| crystal | symmetry | system | theory | remark | result |
|---|---|---|---|---|---|
| Hf₃MoCN₃ | Pm3̄m | - | HSE06 hybrid DFT | - | lowest optical phonon frequency at Γ (imaginary shown as negative) 115.8 1/cm |
| PbGeO₄ | I4₁md | - | PET-OMat-S (machine-learned potential) | - | lowest optical phonon frequency at Γ (imaginary shown as negative) -77.54 1/cm |
| ordered In₀.₅Al₀.₅Te | I4/mcm | - | r2SCAN meta-GGA | - | volume 31 Å3/atom |
| Na₂WO₂F₄ | C2/m | - | r²SCAN+D3(BJ) | doubtful | electron effective mass m* 6.11 mₑ |
| In₅N₄As | I4̄m2 | - | DFT-LDA | - | density of states N(E) averaged over approximately EF ± 0.2 eV 0.138 states/eV per atom |
| AlNiCu | P4mm | - | DFT (PBEsol) | - | lowest optical phonon frequency at Γ (imaginary shown as negative) 125.6 1/cm |
| ZrZnGa2 | P4/mmm | at 1.5 GPa | r2SCAN meta-GGA | - | lowest optical phonon frequency at Γ (imaginary shown as negative) 122.5 1/cm |
| YGe₃ | Cmcm | -1% [010] uniaxial strain | HSE06 hybrid DFT | - | computed bandgap 0.0 eV |
| Ba3La | Fm-3m | - | HSE06 hybrid DFT | - | computed bandgap 0.0 eV |
| ordered Ge₀.₆₂₅Si₀.₃₇₅ | Pm | - | DFT (PBEsol) | - | lowest optical phonon frequency at Γ (imaginary shown as negative) 54.65 1/cm |
| Ba₂H₃Cl | P3̄m1 | - | DFT (PBEsol) | - | bulk modulus B0 36 GPa |
| Sc3In2Al2N7 | R-3m | - | HSE06 hybrid DFT | - | lowest optical phonon frequency at Γ (imaginary shown as negative) 77.04 1/cm |